First-principles data

| formula | symmetry | case | method | remark | result |
|---|---|---|---|---|---|
| intermetallic Ti₃Re₈Al | P3m1, no. 156 | (0001) biaxial strain, ε = -3% | r2SCAN | - | energy difference ΔE with respect to the unstrained lattice 41.14 meV per atom; mean in-plane stress (negative in compression) -14.35 GPa |
| CdZn₅Se₄Te₂ | P31m, no. 157 | (0001) biaxial strain, ε∥ = +1.6%, ε⊥ = 0 | Stillinger-Weber (force field) | - | energy difference ΔE with respect to the unstrained lattice 6.609 meV per atom; mean in-plane stress (negative in compression) 2.505 GPa |
| lonsdaleite silicon | - | shear strain of +2.25% between the [0001] and [1-100] directions | LDA | - | energy difference ΔE with respect to the unstrained lattice 1.514 meV per atom; shear stress 1.099 GPa |
| intermetallic Mn₃Fe₂Co₂ | Fmmm, no. 69 | under uniaxial strain of +2.4% in the [001] direction | PET-OMat-S (machine-learned potential) | - | energy difference ΔE with respect to the unstrained lattice 4.188 meV per atom; uniaxial stress (tension positive) 5.072 GPa |
| Ba₃Cu₆SiGe₂ | C2/m, no. 12 | (001) biaxial strain, ε = +1.5% | r2SCAN | doubtful | energy difference ΔE with respect to the unstrained lattice 5.660 meV per atom |
| intermetallic MnNi₂ | P2₁/m, no. 11 | under uniaxial strain of +1.5% in the [100] direction | MEAM (force field) | - | energy difference ΔE with respect to the unstrained lattice 1.503 meV per atom; uniaxial stress (tension positive) 2.731 GPa |
| SiGe₃ | P3m1, no. 156 | (0001) biaxial strain, ε∥ = +3%, ε⊥ = 0 | PBEsol | - | energy difference ΔE with respect to the unstrained lattice 20.92 meV per atom; mean in-plane stress (negative in compression) 4.836 GPa |
| Sr₄ZnCdSi₄O₂S₁₂ | P-4, no. 81 | under uniaxial strain of +2% in the [100] direction | MACE-MPA-0 (machine-learned potential) | - | energy difference ΔE with respect to the unstrained lattice 1.616 meV per atom; uniaxial stress (tension positive) 1.100 GPa |
| Cd₆Zn₂Se₅Te₃ | P3m1, no. 156 | shear strain of +0.75% between the [0001] and [1-100] directions | Stillinger-Weber (force field) | - | energy difference ΔE with respect to the unstrained lattice 0.113 meV per atom; shear stress 0.171 GPa |
| In3Al2N2P3 | R3m | -2% biaxial strain in the (0001) plane | GAM | - | energy difference ΔE with respect to the unstrained lattice 9.407 meV per atom; mean in-plane stress (negative in compression) -3.841 GPa |
| cubic indium germanate | - | +2.4% strain along the [110] axis, no transverse cell relaxation | r2SCAN | - | energy difference ΔE with respect to the unstrained lattice 5.585 meV per atom; uniaxial stress (tension positive) 7.497 GPa |
| SnGe₂SiO₈ | Cmmm, no. 65 | +1.6% strain along the [010] axis, no transverse cell relaxation | rigid-ion Morse (force field) | - | energy difference ΔE with respect to the unstrained lattice 3.378 meV per atom; uniaxial stress (tension positive) 6.752 GPa |
| Cs2TcF6 | P-3m1 | +0.75% shear strain between [1-100] and [0001] | MACE-MPA-0 (machine-learned potential) | - | energy difference ΔE with respect to the unstrained lattice 0.024 meV per atom; shear stress 0.047 GPa |
| beta-germanium nitride | - | shear strain of +1.2% between the [1-100] and [11-20] directions | MACE-MPA-0+D3(BJ) (machine-learned potential) | - | energy difference ΔE with respect to the unstrained lattice 0.215 meV per atom; shear stress 0.485 GPa |
| SnGe₅SeTe₅ | Cm, no. 8 | +3% strain along the [001] axis, no transverse cell relaxation | PBEsol | - | energy difference ΔE with respect to the unstrained lattice 6.310 meV per atom; uniaxial stress (tension positive) 2.553 GPa |
| V₄O₉ (vanadium oxide) | Pnma, no. 62 | +1.5% strain along the [010] axis, no transverse cell relaxation | HSE06 | - | energy difference ΔE with respect to the unstrained lattice 2.862 meV per atom; uniaxial stress (tension positive) 4.927 GPa |
| yttrium heptatantalate | P-6c2, no. 188 | (0001) biaxial strain, ε = +1% | PET-OMAD-S+D3(BJ) (machine-learned potential) | - | energy difference ΔE with respect to the unstrained lattice 3.230 meV per atom; mean in-plane stress (negative in compression) 4.197 GPa |
| CuAu-ordered Ga₂PAs | - | (001) biaxial strain, ε = +1% | GFN1-xTB (tight binding) | - | energy difference ΔE with respect to the unstrained lattice 1.344 meV per atom; mean in-plane stress (negative in compression) 0.920 GPa |
| intermetallic Mo₄Rh₈Co₃Ni | Cm, no. 8 | (010) biaxial strain, ε = +2% | r2SCAN | doubtful | energy difference ΔE with respect to the unstrained lattice 15.62 meV per atom; mean in-plane stress (negative in compression) 8.947 GPa |
| Ga2AlAs3 | I-4m2 | +1.2% biaxial strain in the (001) plane | PBEsol | - | energy difference ΔE with respect to the unstrained lattice 2.118 meV per atom; mean in-plane stress (negative in compression) 1.289 GPa |
| intermetallic MgTiFe₄ | F-43m, no. 216 | under uniaxial strain of +0.5% in the [111] direction | EAM (force field) | - | energy difference ΔE with respect to the unstrained lattice 0.227 meV per atom; uniaxial stress (tension positive) 1.029 GPa |
| cubic hafnium(IV) nitride | - | (110) biaxial strain, ε = -1.5% | PBEsol | - | energy difference ΔE with respect to the unstrained lattice 7.746 meV per atom; mean in-plane stress (negative in compression) -8.113 GPa |
| Cs₆TeSO₈F₂ | F-43m, no. 216 | (111) biaxial strain, ε = +1.5% | PBEsol | - | energy difference ΔE with respect to the unstrained lattice 0.930 meV per atom; mean in-plane stress (negative in compression) 0.613 GPa |
| LiCu₃ZrTe₄ (lithium copper zirconium telluride) | P-43m, no. 215 | shear strain of +2.4% between the [001] and [110] directions | AM05 | - | energy difference ΔE with respect to the unstrained lattice 0.530 meV per atom; shear stress 0.299 GPa |
| intermetallic Ca₂MgNi₄Al₃ | P-4m2, no. 115 | under uniaxial strain of +0.8% in the [001] direction | PBEsol | - | energy difference ΔE with respect to the unstrained lattice 0.272 meV per atom; uniaxial stress (tension positive) 0.421 GPa |
| intermetallic Ta₂Ru₄CoNi | P4/mmm, no. 123 | under uniaxial strain of -2% in the [001] direction | mBEEF | doubtful | energy difference ΔE with respect to the unstrained lattice 3.111 meV per atom |
| Ti4W5 | I4/mmm | +3.6% uniaxial strain along [100], other dimensions held | EAM (force field) | - | energy difference ΔE with respect to the unstrained lattice 14.63 meV per atom; uniaxial stress (tension positive) 7.360 GPa |
| Ni₇Ge (nickel germanide) | P-6m2, no. 187 | (0001) biaxial strain, ε = +2.4% | SevenNet-l3i5 (machine-learned potential) | - | energy difference ΔE with respect to the unstrained lattice 13.04 meV per atom; mean in-plane stress (negative in compression) 7.458 GPa |
| Ta₂Nb₂MoP₅ (tantalum niobium molybdenum phosphide) | P-6m2, no. 187 | under uniaxial strain of -1.5% in the [11-20] direction | PET-OMat-S (machine-learned potential) | - | energy difference ΔE with respect to the unstrained lattice 2.269 meV per atom; uniaxial stress (tension positive) -3.248 GPa |
| hexagonal-diamond germanium | P6₃/mmc, no. 194 | (11-20) biaxial strain, ε∥ = +4.5%, ε⊥ = 0 | MS-PBEl | doubtful: the result may have an error that comes from the set-up or the analysis | energy difference ΔE with respect to the unstrained lattice 49.65 meV per atom |
| LaAlTiO5 | C2/c | +3% biaxial strain in the (001) plane, other dimensions held | PET-MAD-S 1.6 (machine-learned potential) | - | energy difference ΔE with respect to the unstrained lattice 21.09 meV per atom; mean in-plane stress (negative in compression) 8.374 GPa |
| ZrCuAl | Imma | +1.5% uniaxial strain along [010] | EAM (force field) | - | energy difference ΔE with respect to the unstrained lattice 0.910 meV per atom; uniaxial stress (tension positive) 1.175 GPa |